First-principles data

## polar orthorhombic (Pca21) Hf0.5Zr0.5O2 with Ba on 3.12% of the cation sites and compensating vacancies on 1.56% of the O sites, (111) film at -1% biaxial strain, one quasi-random Zr16Hf15BaO63 cell
DFT-LDA results
remark: not checked against measurements
mean static permittivity (at fixed strain): 22.6
static permittivity normal to the film (at fixed strain): 23.2
mean optical permittivity: 5.32
static permittivity along the long axis a (at fixed strain): 19.9
static permittivity along b (at fixed strain): 23.7
static permittivity along the polar axis c (at fixed strain): 24.1

## CH3N(C)CH on Rh(111)
optB88-vdW//rev-vdW-DF2 results
remark: the same calculation in rev-vdW-DF2 missed its lab check
formation energy (against CH4(g), NH3(g) and H2(g)): 3.52 eV

## unsupported (001) thin film of I41/amd anatase TiO2 with a thickness of 4 metal-atom layers, zero adsorbate coverage
r2SCAN+rVV10 results
remark: not checked against measurements; the k-mesh can miss a band edge
electron affinity (from the bulk band edge, mean of both faces): 4.69 eV

## beryllium-doped tetragonal Hf0.5Zr0.5O2 (space group P42/nmc) with Be on 3.12% of its cation sites and compensating vacancies on 1.56% of its O sites, no applied stress, one SQS realization with cell contents Zr16Hf15BeO63
r2SCAN+rVV10 results
remark: not checked against measurements; the tetragonal cell is distorted, and is tetragonal only on average; the cell is held, and may deform if free
mean optical permittivity: 4.84

## an O vacancy near the interface of amorphous HfO2 on amorphous InGaZnO4, 0.5 Å into the amorphous InGaZnO4 from interface 2, total charge +1, reaction: H in the O vacancy → the vacancy + H on a nearby anion
HSE06 hybrid DFT results
remark: one path at one site in one model; the products have a lower arrangement; not checked against measurements
reverse barrier: 0.53 eV
reaction energy (final less initial state): 0.97 eV

## gas-phase dissociative ionization e⁻ + Ti(C5Me5)(OMe)3 → Ti(OMe)3 + C5Me5⁺ + 2 e⁻
r2SCAN-D4//ωB97X-D3(BJ) results
remark: not checked against measurements
thermochemical threshold energy at 0 K: 9.57 eV

## amorphous InGaZnO4, O atom (bonded to 1 Ga and 2 Zn; 3.16 Å from the defect) at an O vacancy (charge +2; the missing O was bonded to 1 In, 1 Ga and 1 Zn; nearest metals In at 1.7 Å, Zn at 2.1 Å, Zn at 3.0 Å, Ga at 3.1 Å and Ga at 3.4 Å)
HSE06 on r2SCAN geometries results
remark: such values missed their lab check; a learned potential made the glass; includes a lasting rearrangement of the glass
quadrupole coupling C_Q of ¹⁷O: 5.08 MHz

## one Nb atom on free-standing monolayer 1H-TaS2 with one S vacancy in the upper face
r2SCAN+rVV10 on rev-vdW-DF2 geometries results
remark: not checked against measurements; noisy, as this method makes the sheet falsely magnetic
barrier to pass through the sheet from its deepest site: 2.50 eV

## α-Al2O3 (R-3c), Ru on Al's site, charge -1, no free-carrier scattering, 1e20 defects/cm³, averaged over directions
HSE06 (partly with r2SCAN force constants) + T-matrix and Boltzmann transport results
remark: the same calculation in r2SCAN missed its lab check on dopants that give free carriers
lattice thermal conductivity at 300 K (with only the defect's mass change): 29.8 W/(m K)

## the Ni adatom on Si-terminated fluorite NiSi2(111), ideal cut, lowest-energy termination
RPBE + transition-state theory with r2SCAN vibrations results
remark: the same calculation in r2SCAN missed its lab check on pure metals' adatoms; which defect holds an off-stoichiometry is unsure; a lower path may exist; this ideal face wouldn't be stable in equilibrium
log10 of the surface mass-transport diffusivity δD in cm³/s at 100 °C (stoichiometric crystal): -39.9
log10 of the surface mass-transport diffusivity δD in cm³/s at 300 °C (stoichiometric crystal): -28.8
log10 of the surface mass-transport diffusivity δD in cm³/s at 400 °C (stoichiometric crystal): -25.8

## amorphous multicomponent oxide with In, Ga and Zn cations in a mole ratio of 3:2:1, In atom (neighbours O at 2.05, 2.10, 2.11, 2.18 and 2.38 Å; nearest metal In at 3.10 Å; 3.86 Å from the defect) at an O vacancy (charge +1; the missing O was bonded to 2 In and 1 Ga; nearest metals In at 1.8 Å, In at 2.1 Å, Ga at 2.3 Å, In at 3.0 Å and Ga at 3.4 Å)
HSE06 on r2SCAN geometries results
remark: a learned potential made the glass; it may ionize in a larger cell; this form is never the stable one in HSE06
net s spin on the atom (in its PAW sphere): 0.002 electrons
net p spin on the atom (in its PAW sphere): 0.000 electrons
net d spin on the atom (in its PAW sphere): 0.000 electrons

## Ta (Im-3m), free-standing 1.87 nm thick (110) film, 8 atomic layers, 300 K, current along [1-1-1]
RPBE on rescaled r2SCAN geometries results
remark: not checked against measurements
ballistic conductance per width: 32.2 G₀/nm
ballistic conductance per cross-sectional area: 1.32 ×10¹⁵ S/m²
ratio to the bulk's ballistic conductance per area: 0.783
ratio to the bulk's conductivity (at the same constant relaxation time): 0.613

## an intermediate of the gas-phase ligand exchange IrCl(CO)3 + AlH(CH3)2 → IrH(CO)3 + Al(CH3)2Cl, singlet, with both the old and the new bonds, off the path
PBE0-D3(BJ)//ωB97X-D3(BJ) results
remark: not checked against measurements
enthalpy at 298 K relative to the separated reactants: -175.2 kJ/mol

## Ta(CH3)3Cl* → Ta(CH3)2Cl* + CH3* on the N-terminated ε-TaN(10-11) surface
r2SCAN+rVV10//rev-vdW-DF2 results
remark: this method puts whole depositions too far uphill
reaction energy (each species adsorbed separately): -0.55 eV

## amorphous multicomponent oxide with In, Ga and Zn cations in a mole ratio of 3:1:2, O atom (neighbours Zn at 1.89 Å (which has 4 O), In at 2.06 Å (6 O), In at 2.11 Å (5 O)), non-defective cell, melt-quench realization 1, spectrum broadened by 1 eV, photon energies calibrated using the experimental ZnO peak
LAK with a full core hole on r2SCAN geometries results
remark: not checked against measurements; a learned potential made the glass
peak cross-section of the O K-edge absorption (1st of 2 peaks): 0.71 Mb
peak cross-section of the O K-edge absorption (2nd of 2 peaks): 0.90 Mb

## clean TiN(100) slab, surface Ti atom (bonded to 5 N, and to O of the adsorbate; 0.1 Å below the adsorbate-free surface's top heavy atom; one of 2 alike) beside the adsorbed product of the step Ru(dmbd)(CO)3 → Ru(dmbd)(CO)2* + CO* (dmbd = 2,3-dimethylbutadiene), adsorbate coverage of 0.86 per nm²
PBEsol ΔSCF on r2SCAN+rVV10 geometries results
remark: its lab check passed, but had no case like this; its calibration, in a metal, may not carry over; the product may have lower forms
core-level Ti 2p3/2 binding energy (from the Fermi level, calibrated to one measured line): 454.92 eV

## the aqueous cleavage of the Si-Si bond of SiH(OSiH3)(SiH3)-SiH3 (a cluster model of silicon's native oxide) by F⁻, 3 further explicit waters, etchant at 1 mol/L, an alternative to the lowest path found, associative path
r2SCAN-D4/SMD//B3LYP-D4 results
remark: this method missed its lab check; rough, as a constrained structure stands in for a saddle
Gibbs energy barrier at 25 °C (largest rise from the reactants or any minimum reached first): 67.3 kJ/mol

## decomposition of Al(C2H5)3* to Al(C2H5)2* + C2H5* on the (111) face of Al3Sc terminated by both aluminum and scandium and carrying 16.4 Al adatoms per square nanometer, surface cell area 1.16 nm²
harmonic transition-state theory on optB88-vdW//rev-vdW-DF2 results
remark: the same calculation in rev-vdW-DF2 missed its lab check on clean surfaces' barriers; may be too fast, as any rise to the separated fragments isn't counted
log10 of the reaction probability per collision from the gas (300 °C): 0.0

## charge-compensated Gd/Sc co-doped polar orthorhombic Hf0.5Zr0.5O2 (Pca2_1) with Gd on 3.12% and Sc on 3.12% of cation sites and vacancies on 1.56% of O sites, no applied stress, one SQS realization with cell contents Hf15Zr15GdScO63
HSE06 hybrid DFT results
mean static permittivity (at fixed strain): 23.2
static permittivity along the long axis a (at fixed strain): 20.0
static permittivity along b (at fixed strain): 24.3
static permittivity along the polar axis c (at fixed strain): 25.4

## B1 magnesium oxide, oxygen vacancy, q = 0
r2SCAN meta-GGA results
remark: such values missed their lab check, which had only other elements; the frozen core may make Mg's shifts 10 to 20% too large
initial-state Mg 2p binding-energy shift from the perfect crystal (mean over 6 atoms 2.1 Å from the defect's centre): 0.01 eV

## gas-phase reaction AgCl(C2Me2) → AgCl + butyne, C2Me2: 2-butyne, butyne: 2-butyne
a collision-limit estimate on r2SCAN-D4//PBE0-D3(BJ) results
remark: not checked against measurements
log10 of an upper bound on the high-pressure rate constant in s⁻¹ (200 °C): 2.4
log10 of an upper bound on the high-pressure rate constant in s⁻¹ (300 °C): 4.9
log10 of an upper bound on the high-pressure rate constant in s⁻¹ (400 °C): 6.7

## MoF6 on Mo/N-terminated β-Mo2N(001)
detailed balance with unit sticking on r2SCAN+rVV10//rev-vdW-DF2 results
remark: the same calculation in rev-vdW-DF2 missed its lab check on binding energies; may include the slab's own magnetism
log10 of the desorption rate constant in s⁻¹ (200 °C): -36.4
log10 of the desorption rate constant in s⁻¹ (300 °C): -27.2
log10 of the desorption rate constant in s⁻¹ (400 °C): -20.8

## adsorbed AlH2(acac) on the nickel (111) surface, acac: acetylacetonate
rev-vdW-DF2 results
remark: a bond is so stretched that an adsorbate may be little more than its pieces; a pose with a barely broken bond is lower; some starts fell apart, so it may be short-lived
zero-point energy change on adsorption: -0.07 eV
net Bader charge on the adsorbate: 0.19 e
work function change on adsorption (one adsorbate per 0.85 nm²): -1.18 eV
highest harmonic wavenumber of the adsorbate: 3042 cm-1

## H2O + Si(OH)3(OAs(OH)2) → As(OH)3 + Si(OH)4 (in water), 1 M undissociated species in pure water, implicit solvent only
r2SCAN-D4/SMD//B3LYP-D4 results
remark: checked against only a few measurements
Gibbs energy of reaction at 25 °C: -9.6 kJ/mol

## B-substituted AlN in the rocksalt structure (B cation-site fraction 12.5%), no applied stress, one SQS realization with cell contents Al42B6N48
r2SCAN meta-GGA results
remark: the same calculation in r2SCAN+rVV10 missed its lab check
energy relative to the wurtzite phase: 432.6 meV per formula unit

## amorphous In-Zn oxide (In:Zn = 1:3), O atom (bonded to 1 In and 3 Zn; 2.82 Å from the defect) at an O vacancy (charge 0; the missing O was bonded to 1 In and 3 Zn; nearest metals Zn at 1.7 Å, In at 1.9 Å, Zn at 1.9 Å, Zn at 2.2 Å and Zn at 3.0 Å)
r2SCAN meta-GGA results
remark: such values missed their lab check; a learned potential made the glass; it may ionize in a larger cell
quadrupole coupling C_Q of ¹⁷O: 3.14 MHz
field-gradient asymmetry η: 0.48

## polar orthorhombic (Pca21) ZrO2 with Be on 9.38% of the cation sites and compensating vacancies on 4.69% of the O sites, stress-free, one quasi-random Zr29Be3O61 cell, single domain, axis 1 the long one and 3 along the polarization as counted from fluorite
r2SCAN+rVV10 results
remark: not checked against measurements; a more distorted form of the stress-free polar phase is lower
piezoelectric constant d33: 0.3 pm/V
piezoelectric constant d31: 0.5 pm/V
piezoelectric constant d32: -1.5 pm/V
piezoelectric constant d15: 2.0 pm/V
piezoelectric constant d24: 9.1 pm/V
piezoelectric constant d33,f of a clamped film (along c): -0.09 pm/V

## gaseous MoOCl, name: chlorooxomolybdenum
ωB97M-V//ωB97X-D3(BJ) results
remark: the doublet is spin-contaminated, so the true gap may differ much
electronic energy of the doublet relative to the quartet: 0.39 eV

## ZrO2:Si in the polar orthorhombic phase at 6.25% cation substitution, the dopants filling adjacent (010) cation planes in turn, polarization flipped uniformly in a stress-free Zr30Si2O64 cell, Pbcm route with oxygen moving to the other side of the cation planes
DFT (PBEsol) results
remark: the same calculation in r2SCAN+rVV10 missed its lab check; real films switch at far lower fields
intrinsic coercive field from the path's steepest slope (forward): 21.4 MV/cm
intrinsic coercive field from the path's steepest slope (backward): 21.5 MV/cm

## single K atom on S-deficient freestanding monolayer 1H-TaS2, one S atom removed from the top surface, adsorbed from above
rev-vdW-DF2 results
remark: the same calculation in r2SCAN+rVV10 missed its lab check
height above the sheet's mid-plane: 2.80 Å

## clean tungsten (110) surface, MoCl5 adsorbed on a full inhibitor layer of acetic acid (bound by AcOH → C2H3O2* + ½ H2; 7.4 per nm²), less one molecule per cell,, 1.48 nm² supercell
r2SCAN+rVV10 results
remark: the adsorbed precursor is ionized, so this holds only at about one per cell
shortest distance from the molecule's Cl to an inhibitor's H: 2.65 Å
height of the precursor's Mo above the undisturbed layer's top heavy atom: 3.5 Å
net Bader charge of the adsorbed molecule: -0.84 e

## Y2Rh3Sn5 (Cmc21), r2SCAN structure, axes a < c < b
r2SCAN + SOC + Boltzmann transport with a constant mean free path results
remark: not checked against measurements
transverse orbital magnetoresistance Δρ/ρ (averaged over three axes, with field times mean free path at 100 T nm): 4.1 %
transverse orbital magnetoresistance Δρ/ρ (averaged over three axes, with field times mean free path at 1000 T nm): 85 %
longitudinal orbital magnetoresistance Δρ/ρ (averaged over three axes, with field times mean free path at 100 T nm): 1.3 %
longitudinal orbital magnetoresistance Δρ/ρ (averaged over three axes, with field times mean free path at 1000 T nm): 21 %